Simulation summary

compound & symmetry & theory & calculated band gap [eV] \\
\hline
HMo$_{2}$N & I4$_{1}$/amd & r2SCAN meta-GGA & 0.0 \\